Simulation summary

YRuCu [Imma], +1% (001) biaxial strain
functional: PET-OMat-S (machine-learned potential)
lowest zone-centre optic mode frequency (negative when imaginary): 101.2 cm^-1

AgIr7 [P4/mmm], -1.5% (110) biaxial strain
functional: GFN1-xTB (tight binding)
lowest zone-centre optic mode frequency (negative when imaginary): 30.26 cm^-1

Ga2GeSe [I-42d]
functional: HSE06
lowest zone-centre optic mode frequency (negative when imaginary): 69.47 cm^-1

trigonal silver dicyanamide (AgC2N3), +2% strain applied along the [1-100] axis
functional: r²SCAN
lowest zone-centre optic mode frequency (negative when imaginary): 11.86 cm^-1
average high-frequency dielectric constant: 3.589
static refractive index n(0) averaged over directions: 1.895

Ag2GaBO4 [I-4], +1.5% (001) biaxial strain
functional: PBEsol+D3
lowest zone-centre optic mode frequency (negative when imaginary): 49.40 cm^-1

Zr2Co2Ag [Immm], using the Zr2Co2Cu cell parameters
functional: HSE06
lowest zone-centre optic mode frequency (negative when imaginary): 126.4 cm^-1

K2Li2SeTe [P4mm], +2.4% uniaxial strain along [110], other dimensions held
functional: r2SCAN+D3(BJ)
lowest zone-centre optic mode frequency (negative when imaginary): 80.08 cm^-1
average high-frequency dielectric constant: 3.934
static refractive index n(0) averaged over directions: 1.983

InSCl [R3m]
functional: r2SCAN+D3(BJ)
lowest zone-centre optic mode frequency (negative when imaginary): 34.28 cm^-1

BaCa2MgO [P4/mmm], using the BaSr2MgO cell parameters
functional: HSE06
lowest zone-centre optic mode frequency (negative when imaginary): -143.7 cm^-1

LaH2I [R-3m]
functional: HSE06+D3(BJ)
lowest zone-centre optic mode frequency (negative when imaginary): 39.06 cm^-1

alpha-VIr [Cmmm], uniaxial ε_[100] = -1.5%, ε⊥ = 0
functional: r²SCAN
lowest zone-centre optic mode frequency (negative when imaginary): 123.8 cm^-1

Ca2Pt3Rh [R-3m]
functional: PET-OMAD-S (machine-learned potential)
lowest zone-centre optic mode frequency (negative when imaginary): 68.67 cm^-1